{"formula": "hexagonal Hg3Pt2Sr", "sg": "#191", "case": "+2.25% shear strain between [0001] and [11-20]", "xc": "MS-B86bl", "density of states within about 0.2 eV of the Fermi energy [states/eV per atom]": 0.393, "energy relative to the unstrained structure [meV/atom]": 1.372, "shear stress [GPa]": 0.851}
{"formula": "tetragonal As2Co2Zr", "sg": "#139", "xc": "DFT-LDA", "density of states within about 0.2 eV of the Fermi energy [states/eV per atom]": 0.601, "DOS spin polarization near EF [%]": -21.87, "highest spin magnetic moment among all atomic sites [μ_B]": 0.557}
{"formula": "TiTa", "sg": "P21/m", "xc": "WC", "density of states within about 0.2 eV of the Fermi energy [states/eV per atom]": 1.454, "⟨vF⟩ [10⁵ m/s]": 2.728, "polarization-averaged intraband plasma energy [eV]": 5.026, "direction-averaged ρλ [10⁻¹⁶ Ω m²]": 7.105}
{"formula": "orthorhombic HfPd2TiW2", "sg": "#44", "case": "+1.5% uniaxial strain along [010]", "xc": "r²SCAN", "density of states within about 0.2 eV of the Fermi energy [states/eV per atom]": 1.023, "energy relative to the unstrained structure [meV/atom]": 3.348, "uniaxial stress (+ tensile, − compressive) [GPa]": 3.738}
{"formula": "tetragonal GaGeNi2Sr2", "sg": "#99", "xc": "HSE", "density of states within about 0.2 eV of the Fermi energy [states/eV per atom]": 0.662, "stiffness matrix element C11 [GPa]": 112.6, "stiffness matrix element C12 [GPa]": 13.15, "stiffness matrix element C13 [GPa]": 20.16, "stiffness matrix element C33 [GPa]": 26.59, "stiffness matrix element C44 [GPa]": -43.45}
{"formula": "ZrNi6Al", "sg": "P4/mmm", "case": "+1.5% biaxial strain in the (110) plane", "xc": "DFT-LDA", "density of states within about 0.2 eV of the Fermi energy [states/eV per atom]": 0.778}
{"formula": "tetragonal Si7Sn3", "sg": "#119", "xc": "GGA-PBEsol", "remark": "doubtful: the average over energy may be far from the value at the Fermi level itself, and can even change the other way", "density of states within about 0.2 eV of the Fermi energy [states/eV per atom]": 0.148}
{"formula": "white tin (Sn)", "case": "+3% uniaxial strain along [110]", "xc": "TPSS", "density of states within about 0.2 eV of the Fermi energy [states/eV per atom]": 0.496, "⟨vF⟩ [10⁵ m/s]": 12.69}
{"formula": "triclinic AsZn", "sg": "#2", "xc": "mBEEF", "density of states within about 0.2 eV of the Fermi energy [states/eV per atom]": 0.044}
{"formula": "rhombohedral AlBaCuPd", "sg": "#160", "xc": "GGA-PBEsol", "density of states within about 0.2 eV of the Fermi energy [states/eV per atom]": 0.593, "⟨vF⟩ [10⁵ m/s]": 4.970, "stiffness matrix element C11 [GPa]": 114.7, "stiffness matrix element C12 [GPa]": 58.50, "stiffness matrix element C13 [GPa]": 23.89, "stiffness matrix element C33 [GPa]": 79.33}
{"formula": "cubic Li3Zn", "sg": "#221", "xc": "HSE", "density of states within about 0.2 eV of the Fermi energy [states/eV per atom]": 0.358, "⟨vF⟩ [10⁵ m/s]": 8.932}
{"formula": "tetragonal Cu4YZn2", "sg": "#139", "case": "+2.25% biaxial strain in the (001) plane, other dimensions held", "xc": "MS0", "density of states within about 0.2 eV of the Fermi energy [states/eV per atom]": 0.457}
{"formula": "hcp Cd", "sg": "#194", "case": "-2.25% uniaxial strain along [11-20], other dimensions held", "xc": "r²SCAN", "density of states within about 0.2 eV of the Fermi energy [states/eV per atom]": 0.247, "polarization-averaged intraband plasma energy [eV]": 7.979, "direction-averaged ρλ [10⁻¹⁶ Ω m²]": 12.47, "energy relative to the unstrained structure [meV/atom]": 3.185, "uniaxial stress (+ tensile, − compressive) [GPa]": -2.360}
{"formula": "rhombohedral CSe2Ta2", "sg": "#166", "xc": "LDA+SOC", "density of states within about 0.2 eV of the Fermi energy [states/eV per atom]": 0.200}
{"formula": "hexagonal Mg3Pd2Sr", "sg": "#191", "xc": "GGA-PBEsol", "density of states within about 0.2 eV of the Fermi energy [states/eV per atom]": 0.415, "Hill shear modulus [GPa]": 28.86, "Hill Young's modulus EH [GPa]": 74.15, "stiffness matrix element C11 [GPa]": 83.34, "stiffness matrix element C12 [GPa]": 33.18, "stiffness matrix element C13 [GPa]": 45.11}
{"formula": "ZrTiGe", "sg": "I4/mmm", "xc": "optB88-vdW", "density of states within about 0.2 eV of the Fermi energy [states/eV per atom]": 0.983, "relative energy E_rel (reference: P-62m structure) [meV/atom]": 10.00}
{"formula": "Pt3Cd2Cu", "sg": "P-3m1", "xc": "r2SCAN+SOC", "density of states within about 0.2 eV of the Fermi energy [states/eV per atom]": 0.538}
{"formula": "orthorhombic BiCu2Tl", "sg": "#59", "xc": "HSE", "density of states within about 0.2 eV of the Fermi energy [states/eV per atom]": 0.301}
{"formula": "orthorhombic AlBiIn4P4", "sg": "#44", "xc": "optB86b-vdW", "density of states within about 0.2 eV of the Fermi energy [states/eV per atom]": 0.069}
{"formula": "hexagonal Re3Ru5", "sg": "#187", "xc": "GGA-PBEsol", "density of states within about 0.2 eV of the Fermi energy [states/eV per atom]": 0.724, "Hill shear modulus [GPa]": 216.1, "Hill Young's modulus EH [GPa]": 541.7, "stiffness matrix element C11 [GPa]": 644.5, "stiffness matrix element C12 [GPa]": 241.7, "stiffness matrix element C13 [GPa]": 201.4}
{"formula": "InB3P2Sb2", "sg": "P-4m2", "xc": "GGA-PBEsol", "density of states within about 0.2 eV of the Fermi energy [states/eV per atom]": 0.069}
{"formula": "Sr2Co3O5", "sg": "Immm", "xc": "r²SCAN", "remark": "doubtful: the cell isn't fully relaxed", "density of states within about 0.2 eV of the Fermi energy [states/eV per atom]": 0.348, "DOS spin polarization near EF [%]": -75.84, "highest spin magnetic moment among all atomic sites [μ_B]": 2.482}
{"formula": "Ir2PtNi", "sg": "I-4m2", "case": "-0.75% biaxial strain in the (001) plane", "xc": "TPSS", "density of states within about 0.2 eV of the Fermi energy [states/eV per atom]": 1.156, "⟨vF⟩ [10⁵ m/s]": 3.431}
{"formula": "hexagonal GaPt2Sc", "sg": "#194", "xc": "DFT-LDA", "density of states within about 0.2 eV of the Fermi energy [states/eV per atom]": 0.565}
{"formula": "tetragonal AgPt2Ta", "sg": "#123", "case": "on the lattice of HfPt2Ag", "xc": "HSE", "density of states within about 0.2 eV of the Fermi energy [states/eV per atom]": 0.536, "⟨vF⟩ [10⁵ m/s]": 4.837}
{"formula": "NbAg2Cu", "sg": "P4/mmm", "xc": "SOGGA", "remark": "doubtful: a missing or small moment may come from starting with too little spin, or none", "density of states within about 0.2 eV of the Fermi energy [states/eV per atom]": 1.546, "⟨vF⟩ [10⁵ m/s]": 2.016}
{"formula": "Ba2YZrO6", "sg": "C2/m", "case": "+2.4% biaxial strain in the (001) plane", "xc": "GAM", "density of states within about 0.2 eV of the Fermi energy [states/eV per atom]": 0.963, "energy relative to the unstrained structure [meV/atom]": 9.901, "direction-averaged in-plane stress σip (positive for tension) [GPa]": 4.301}
{"formula": "monoclinic NbTa4W", "sg": "#12", "case": "-1.6% biaxial strain in the (010) plane", "xc": "r²SCAN", "density of states within about 0.2 eV of the Fermi energy [states/eV per atom]": 1.091, "energy relative to the unstrained structure [meV/atom]": 9.115, "direction-averaged in-plane stress σip (positive for tension) [GPa]": -5.064}
{"formula": "hexagonal OZr", "sg": "#189", "case": "+0.8% uniaxial strain along [1-100]", "xc": "LAK", "density of states within about 0.2 eV of the Fermi energy [states/eV per atom]": 0.024, "energy relative to the unstrained structure [meV/atom]": 0.667, "uniaxial stress (+ tensile, − compressive) [GPa]": 2.297}
{"formula": "GeSi5C2", "sg": "Amm2", "case": "on the lattice of SnSi5C2", "xc": "r²SCAN", "density of states within about 0.2 eV of the Fermi energy [states/eV per atom]": 0.187}
{"formula": "orthorhombic CoSi", "sg": "#62", "xc": "DFT-LDA", "density of states within about 0.2 eV of the Fermi energy [states/eV per atom]": 0.585}
{"formula": "Mg6IrPd2", "sg": "P-3m1", "xc": "r²SCAN", "density of states within about 0.2 eV of the Fermi energy [states/eV per atom]": 0.343}